Calculated properties

formula & space group & case & method & electric quadrupole splitting at the gold nucleus [mm/s] \\
\hline
L21 NdAu2In & - & 197Au Mössbauer effect & r²SCAN & 0.00 \\
MgCuAuIn & F-43m, No. 216 & 197Au Mössbauer effect & r²SCAN & 0.00 \\
Cu4AuSb & F-43m & 197Au Mössbauer spectrum & r²SCAN & 0.00 \\
AuTi4S8 & F-43m & 197Au Mössbauer spectrum & r²SCAN & 0.00 \\
Ba2LuAuO6 & Fm-3m & 197Au Mössbauer spectrum & r²SCAN & 0.00 \\
PdAuZnAl & F-43m & 197Au Mössbauer spectrum & r²SCAN & 0.00 \\
Ni$_{2}$AuIn & Fm-3m, No. 225 & 197Au Mössbauer effect & r²SCAN & 0.00 \\
Mg$_{2}$AuZn & Fm-3m, No. 225 & 197Au Mössbauer effect & r²SCAN & 0.00 \\
Ba2PtAuZn6 & Fm-3m & 197Au Mössbauer spectrum & r²SCAN & 0.00 \\
MgCu$_{4}$Au & F-43m, No. 216 & 197Au Mössbauer effect & r²SCAN & 0.00 \\
Pd$_{2}$AuSb & Fm-3m, No. 225 & 197Au Mössbauer effect & r²SCAN & 0.00 \\
YPt$_{4}$Au & F-43m, No. 216 & 197Au Mössbauer effect & r²SCAN & 0.00 \\
Sr$_{2}$AuAs & Fm-3m, No. 225 & 197Au Mössbauer effect & r2SCAN+rVV10 & 0.00 \\
AgAuZn$_{2}$ & Fm-3m, No. 225 & 197Au Mössbauer effect & r²SCAN & 0.00 \\
YMgPdAu & F-43m, No. 216 & 197Au Mössbauer effect & r²SCAN & 0.00 \\
Zr$_{6}$CuAu & Pm-3, No. 200 & 197Au Mössbauer effect & r²SCAN & 0.00 \\